DFT results

1. trigonal TiTe<sub>2</sub> (0001)/cubic MgS (100) stack: r2SCAN+rVV10 minimum interfacial distance 3.55 angstrom, interface dipole potential step ΔV 0.0871 eV
2. B2 PrMg (100)/wurtz-stannite Cu<sub>2</sub>MgSiS<sub>4</sub> (010) stack: r2SCAN+rVV10 minimum interfacial distance 2.75 angstrom, interface dipole potential step ΔV -1.28 eV
3. P-3m1 SiTe2(01-11) on Fm-3m PbS(100): r2SCAN+rVV10 minimum interfacial distance 3.27 angstrom, interface dipole potential step ΔV 0.264 eV
4. rhombohedral Ni<sub>3</sub>Se<sub>2</sub> (10-11)/anti-Ruddlesden–Popper Ca<sub>4</sub>Bi<sub>2</sub>O (001) stack: r2SCAN+rVV10 minimum interfacial distance 2.79 angstrom, interface dipole potential step ΔV 1.05 eV
5. cubic TiN (100)/monoclinic MgV<sub>2</sub>O<sub>6</sub> (201) stack: r2SCAN+rVV10 minimum interfacial distance 1.83 angstrom, interface dipole potential step ΔV -3.12 eV
6. cubic Ir (100)/chalcopyrite MgGeP<sub>2</sub> (001) stack: r2SCAN+rVV10 minimum interfacial distance 2.31 angstrom, interface dipole potential step ΔV 0.892 eV
7. cubic MgPd (100)/tetragonal Ba<sub>2</sub>OTe (001) stack: r2SCAN+rVV10 minimum interfacial distance 2.70 angstrom, interface dipole potential step ΔV 2.36 eV
8. fcc Pb (111)/cuprite Cu<sub>2</sub>O (111) stack: r2SCAN+rVV10 minimum interfacial distance 2.70 angstrom, interface dipole potential step ΔV -0.754 eV
9. hexagonal Mg (0001)/hexagonal GaN (11-20) stack, coincidence cell 4: r2SCAN+rVV10 minimum interfacial distance 2.02 angstrom, interface dipole potential step ΔV -0.875 eV
10. C15 ScNi<sub>2</sub> (100)/rhombohedral CdCN<sub>2</sub> (01-12) stack: r2SCAN+rVV10 minimum interfacial distance 2.11 angstrom, interface dipole potential step ΔV -0.559 eV
11. hexagonal Ru (10-11)/monoclinic ZnSiO<sub>3</sub> (110) stack, coincidence cell 3: r2SCAN+rVV10 minimum interfacial distance 2.05 angstrom, interface dipole potential step ΔV -1.08 eV
12. hexagonal WC (10-11)/trigonal Ge<sub>2</sub>Sb<sub>2</sub>Te<sub>5</sub> (0001) stack: r2SCAN+rVV10 minimum interfacial distance 2.75 angstrom, interface dipole potential step ΔV 0.0133 eV